DFT results

MVS run on Au, +1.5% biaxial strain in the (111) plane, other dimensions held finished: reflectivity R(λ = 589 nm) = 92.45 %, refractive index at 589 nm = 0.214, 589 nm extinction coefficient = 3.146, refractive index at 193 nm = 1.374, 193 nm extinction coefficient = 1.210; vs experiment: unstrained Au (Fm-3m): refractive index = 0.18 (at 1000 nm)
r2SCAN run on tetragonal WO3 in No. 130, +1.5% uniaxial strain along [001], other dimensions held (remark: doubtful) finished: reflectivity R(λ = 589 nm) = 24.84 %, 589 nm extinction coefficient = 0.152
v2-sregTM run on Nb4PbGaC2 in No. 187 finished: reflectivity R(λ = 589 nm) = 50.65 %, refractive index at 589 nm = 3.535, 589 nm extinction coefficient = 2.844, refractive index at 193 nm = 1.824, 193 nm extinction coefficient = 2.536
PBEsol run on PdGa in No. 62 finished: reflectivity R(λ = 589 nm) = 52.62 %, refractive index at 589 nm = 2.181, 589 nm extinction coefficient = 2.880, refractive index at 193 nm = 1.563, 193 nm extinction coefficient = 2.094
PBEsol run on ordered W0.75Mo0.25Mn2 in No. 156 (remark: doubtful: two programs disagree under PBEsol) finished: reflectivity R(λ = 589 nm) = 63.58 %, 589 nm extinction coefficient = 4.192, 193 nm extinction coefficient = 2.745
mBEEF run on cubic PbVO3 finished: reflectivity R(λ = 589 nm) = 24.29 %, refractive index at 589 nm = 2.900, 589 nm extinction coefficient = 0.334, refractive index at 193 nm = 2.093, 193 nm extinction coefficient = 1.653
PBEsol run on CaMgCu2P2 in P-3m1 finished: reflectivity R(λ = 589 nm) = 47.45 %, refractive index at 589 nm = 4.433, 589 nm extinction coefficient = 2.056, refractive index at 193 nm = 1.564, 193 nm extinction coefficient = 1.899
PBEsol run on CaHgGe in No. 129 finished: reflectivity R(λ = 589 nm) = 66.25 %, 589 nm extinction coefficient = 4.670, refractive index at 193 nm = 1.046, 193 nm extinction coefficient = 1.792
MS0 run on WSi2 in Pnma finished: reflectivity R(λ = 589 nm) = 44.22 %, refractive index at 589 nm = 4.795, 589 nm extinction coefficient = 0.895, refractive index at 193 nm = 2.740, 193 nm extinction coefficient = 3.749; vs experiment: WSi2 (C11b, I4/mmm): refractive index = 3.793 (single crystal, at 400 nm, in the basal plane, reflectivity and ellipsometry)
LDA run on graphite (C) in No. 194 finished: reflectivity R(λ = 589 nm) = 28.56 %, refractive index at 589 nm = 2.609, 589 nm extinction coefficient = 1.258, refractive index at 193 nm = 0.893, 193 nm extinction coefficient = 0.479; vs experiment: refractive index = 2.5 (graphite, at 589 nm)
PBEsol run on NiGe2P3 in No. 8, on the lattice of NiSi2P3 finished: reflectivity R(λ = 589 nm) = 39.38 %, refractive index at 589 nm = 3.619, 589 nm extinction coefficient = 1.595, refractive index at 193 nm = 1.362, 193 nm extinction coefficient = 2.670
rev-vdW-DF2 run on Sn2STe in P4/mmm finished: reflectivity R(λ = 589 nm) = 69.40 %, refractive index at 589 nm = 4.218, 589 nm extinction coefficient = 5.284, refractive index at 193 nm = 1.282, 193 nm extinction coefficient = 1.735
PBEsol run on Ti6Al2O in No. 164, at 9 GPa finished: reflectivity R(λ = 589 nm) = 55.16 %, refractive index at 589 nm = 3.307, 589 nm extinction coefficient = 3.309, refractive index at 193 nm = 1.447, 193 nm extinction coefficient = 1.987
r2SCAN run on Ti5Mn3 in No. 123 finished: reflectivity R(λ = 589 nm) = 54.79 %, refractive index at 589 nm = 4.460, 589 nm extinction coefficient = 3.106, refractive index at 193 nm = 0.657, 193 nm extinction coefficient = 2.438
r2SCAN run on Ta2TiWCo8 in No. 115, at 8 GPa (remark: doubtful: two programs disagree under PBEsol) finished: reflectivity R(λ = 589 nm) = 60.14 %, 589 nm extinction coefficient = 3.813, 193 nm extinction coefficient = 2.378
PBEsol run on SrMg2Pd in No. 63, on the lattice of SrMg2Cu finished: reflectivity R(λ = 589 nm) = 66.01 %, refractive index at 589 nm = 1.426, 589 nm extinction coefficient = 3.300, refractive index at 193 nm = 0.720, 193 nm extinction coefficient = 1.091